compound  case  functional  remark  ε∞ (mean)
polar Pca2₁ phase of Hf0.5Zr0.5O2 with 6.25 cat.% Gd and F on 3.12% of anion sites  zero stress, one Hf15Zr15Gd2O62F2 special quasirandom structure (SQS)  PBEsol  not checked against measurements  5.21
m-phase Hf0.5Zr0.5O2 (P21/c) containing scandium at 6.25% and tungsten at 3.12% of all cations  zero stress, one Zr15Hf14Sc2WO64 special quasirandom structure (SQS)  LDA  not checked against measurements  5.23
monoclinic (P21/c) ZrO2 with La on 12.5% of the cation sites and compensating vacancies on 3.12% of the O sites, with the dopants clustered on neighbouring sites  stress-free, Zr28La4O62 cell  r2SCAN  not checked against measurements; a more distorted form of the stress-free monoclinic phase is lower  4.74
vacancy-compensated Tm-doped Pca2₁ HfO2, Tm on 12.5% of cation sites and vacancies on 3.12% of O sites  zero stress, one Hf28Tm4O62 special quasirandom structure (SQS)  PBEsol  not checked against measurements  4.98
P21/c ZrO2 with 12.5% Al on the cation sublattice, 3.12% compensating vacancies on the O sublattice and sequential dopant filling of adjacent (010) cation planes (indexed in the polar cell)  no external stress, supercell composition Zr28Al4O62  PBEsol  not checked against measurements  4.99
tetragonal P42/nmc Hf0.5Zr0.5O2 with Y substituting 6.25% of the cation sites and charge-compensating vacancies on 1.56% of the O sites  epitaxially strained to the (001) plane of the polar phase at +3% biaxial strain, in its own lowest-energy orientation, single Hf15Zr15Y2O63 SQS  PBEsol  not checked against measurements; the tetragonal cell is distorted, and is tetragonal only on average  5.04
m-ZrO2 (space group P21/c) with substitutional La at 12.5% and Si at 6.25% of cation sites plus charge-compensating vacancies at 3.12% of O sites  zero stress, one Zr26La4Si2O62 special quasirandom structure (SQS)  r2SCAN  not checked against measurements  4.61
tetragonal (P42/nmc) ZrO2 with Ca on 3.12% of the cation sites and compensating vacancies on 1.56% of the O sites  clamped to the polar phase's (001) plane at -3% biaxial strain, in its own lowest orientation, one quasi-random Zr31CaO63 cell  LDA  not checked against measurements  5.52
polar Pca2₁ phase of ZrO2 with 3.12 cat.% Si  zero stress, one Zr31SiO64 special quasirandom structure (SQS)  HSE06  not checked against measurements  4.64
tetragonal P42/nmc phase of HfO2 with Si on 6.25% of the cation sublattice and charge-uncompensated vacancies on 1.56% of the O sublattice  zero stress, one Hf30Si2O63 special quasirandom structure (SQS)  HSE06  not checked against measurements; the tetragonal cell is distorted, and is tetragonal only on average  4.49
tetragonal ZrO2 in P42/nmc with Ce on 12.5% of cation sites, dopants filling adjacent cation planes in sequence, normal to c of the polar phase  no external stress, supercell composition Zr28Ce4O64  r2SCAN  not checked against measurements  5.33
tetragonal (P42/nmc) ZrO2 with Y on 6.25% of the cation sites, Ge on 3.12% of the cation sites and compensating vacancies on 1.56% of the O sites  stress-free, one quasi-random Zr29Y2GeO63 cell  PBEsol  not checked against measurements  5.46
tetragonal (P42/nmc) ZrO2 doped with 6.25 at.% Ge (cation basis)  epitaxially strained to the (001) plane of the polar phase at -1% biaxial strain, in its own lowest-energy orientation, single Zr30Ge2O64 SQS  PBEsol  not checked against measurements  5.50
m-phase ZrO2 (P21/c) containing barium at 3.12% and niobium at 6.25% of all cations  zero stress, one Zr29Nb2BaO64 special quasirandom structure (SQS)  r2SCAN  not checked against measurements  4.96
orthorhombic Pca2_1 ZrO2 with Y and Sc on 3.12% and 3.12% of the cation sites and compensating V_O on 1.56% of the O sites  zero stress, one Zr30YScO63 special quasirandom structure (SQS)  r2SCAN+rVV10  not checked against measurements  4.98
tetragonal (P42/nmc) HfO2 with Sn on 37.5% of the cation sites  stress-free, one quasi-random Hf20Sn12O64 cell  r2SCAN+rVV10  not checked against measurements; the tetragonal cell is distorted, and is tetragonal only on average  4.60
Sc-doped monoclinic Hf0.5Zr0.5O2 (P21/c) with Sc on 12.5% of cation sites and charge-compensating vacancies on 3.12% of O sites  zero stress, one Hf14Zr14Sc4O62 special quasirandom structure (SQS)  LDA  not checked against measurements  5.03
tetragonal (P42/nmc) Hf0.5Zr0.5O2 co-doped with 12.5 at.% Ga and 12.5 at.% Ta (cation basis)  zero stress, one Hf12Zr12Ga4Ta4O64 special quasirandom structure (SQS)  r2SCAN  not checked against measurements; the tetragonal cell is distorted, and is tetragonal only on average; the cell is held, and may deform if free  4.83
tetragonal P42/nmc ZrO2 with Tm substituting 18.8% of the cation sites and charge-compensating vacancies on 4.69% of the O sites  zero stress, one Zr26Tm6O61 special quasirandom structure (SQS)  HSE06  not checked against measurements; the tetragonal cell is distorted, and is tetragonal only on average; nearer to cubic than to tetragonal  4.52
tetragonal P42/nmc HfO2 with Al substituting 6.25% of the cation sites and charge-compensating vacancies on 1.56% of the O sites  epitaxially strained to the (111) plane of the polar phase at +2% biaxial strain, in its own lowest-energy orientation, single Hf30Al2O63 SQS  LDA  not checked against measurements; the tetragonal cell is distorted, and is tetragonal only on average  5.01
Ho-doped monoclinic Hf0.5Zr0.5O2 (P21/c) with Ho on 6.25% of cation sites and charge-compensating vacancies on 1.56% of O sites  zero stress, one Hf15Zr15Ho2O63 special quasirandom structure (SQS)  r2SCAN  not checked against measurements  4.62
tetragonal P42/nmc Hf0.75Zr0.25O2 with Sr substituting 3.12% of the cation sites and charge-compensating vacancies on 1.56% of the O sites  zero stress, one Hf23Zr8SrO63 special quasirandom structure (SQS)  r2SCAN  not checked against measurements; the tetragonal cell is distorted, and is tetragonal only on average  4.77
Al-doped monoclinic HfO2 (P21/c) with Al on 6.25% of cation sites and charge-compensating vacancies on 1.56% of O sites  zero stress, one Hf30Al2O63 special quasirandom structure (SQS)  r2SCAN  not checked against measurements  4.44
tetragonal (P42/nmc) Hf0.5Zr0.5O2 with Mg on 3.12% of the cation sites and compensating vacancies on 1.56% of the O sites  clamped to the polar phase's (001) plane at -1% biaxial strain, in its own lowest orientation, one quasi-random Zr16Hf15MgO63 cell  PBEsol  not checked against measurements  5.31